First-principles data

pristine Cu(111), reaction Ru(acac)2(CO)2 → Ru(acac)(CO)2* + acac* (Ru(acac)2(CO)2 = bis(acetylacetonato)dicarbonylruthenium) at a full inhibitor layer of aniline (bound by aniline → C6H6N* + ½ H2; 5.4 per nm²), less one molecule per cell,, 1.48 nm² supercell by r²SCAN+rVV10 (remark: not checked against measurements; a product has no bond to the surface, and might desorb; a surface atom is drawn up, over an unknown barrier; the inhibitors move aside, over an unknown barrier) → reaction energy (from the separated reactants to the adsorbed products) 1.65 eV
clean TiN(100), reaction [C6H6N]* + ZnEt2 → Et* + [C6H6N]ZnEt (ZnEt2 = diethylzinc) at a full inhibitor layer of aniline (bound by aniline → C6H6N* + ½ H2; 4.5 per nm²), 1.78 nm² supercell by r²SCAN+rVV10 (remark: not checked against measurements) → reaction energy (from the separated reactants to the adsorbed products) 1.40 eV, reaction energy (from the separated reactants to the separated products) 1.78 eV
amorphous HfO2 with 6.7 OH per nm², reaction [C4H9S]* + GaMe3 → Me* + [C4H9S]GaMe2 (GaMe3 = trimethylgallium) at a full inhibitor layer of butanethiol (bound by BuSH + OH* → C4H9S* + H2O; 3.3 per nm²), 1.19 nm² cell by r²SCAN+rVV10 (remark: not checked against measurements; one patch of a glass that a learned potential made) → reaction energy (from the separated reactants to the separated products) 0.75 eV
H-terminated Si0.5Ge0.5(100)-(2×1) (one H per dimer atom), reaction Ge-H* + B2H6 → Ge-B2H5* + H2, 1.22 nm² supercell by ωB97M-V//r²SCAN+rVV10 with a CCSD(T) cluster correction (remark: not checked against measurements; one random arrangement of the alloy; other bonds change too) → reaction energy (from the separated reactants to the adsorbed products) -0.08 eV, reaction energy (from the separated reactants to the separated products) -0.02 eV, desorption energy of the gaseous product 0.06 eV